Computed values

Compound; Space group; System; Theory; Remark; Result
tetragonal Fe25Ir2; I4/mmm, No. 139; middle pair; PBEsol+DMFT; -; "largest paramagnetic-state d-shell local moment at long times 0.666 Bohr magnetons; maximum short-time (τ = 0) d-shell moment 1.956 Bohr magnetons"
monoclinic Ni3Se4Te2(110); C2/m, No. 12; t_film = 3.6 Å; HSEsol; -; calculated band-gap energy 0.00 eV
orthorhombic AsCa2CdSb(100); Cmc2_1, No. 36; t_film = 8.8 Å; PBEsol; -; γ_surf 0.84 J/m²
triclinic Al3Cu4GaSe2Te6; P1, No. 1; -; BLYP+D3; doubtful: it includes the strain energy of another functional's geometry; heat of formation -0.40 eV atom⁻¹
NbIr4Al5; P4/mmm; (101) surface, 8.7 Å film; r2SCAN+SOC; -; calculated band-gap energy 0.00 eV
tetragonal Ca2Ge4Ir3Pd; P-4m2, No. 115; neutral vacancy on the iridium sublattice (4-fold site), 30-atom cell, chemical potentials of the pure elements; r2SCAN; -; formation enthalpy 1.30 eV
hexagonal Hf2YZn6; P6/mmm, No. 191; neutral antisite zinc on the hafnium sublattice, 27-atom simulation cell; LDA; doubtful: the average over energy may be far from the value at the Fermi level itself, and can even change the other way; mean density of states in a window of roughly ±0.4 eV centred on EF 0.593 states/eV per atom
monoclinic Cl2HgO2Pb2; C2/m, No. 12; 2D slab, 2 layers thick; r2SCAN+rVV10; -; ionization potential 6.18 eV
hexagonal ordered Ba0.5Ca0.5As; P-6m2, No. 187; -; PBEsol; -; bulk modulus B0 43 GPa
orthorhombic BiLi9Sb2(001); Immm, No. 71; t_film = 6.9 Å; HISS+SOC; -; calculated band-gap energy 0.84 eV
SrAl2Ge2O8; P-3; S substituting for O (2-fold site), 1 in 24; MACE-MPA-0+D3(BJ) (machine-learned potential); -; substitutional energy 3.56 eV
tetragonal AuTi2V; P4_2/mmc, No. 131; manganese incorporated on the titanium sublattice, 1-in-16 replacement; r2SCAN; -; "electron spin polarization in an energy window around EF 10.32 %; highest spin moment of any atom 3.248 Bohr magnetons"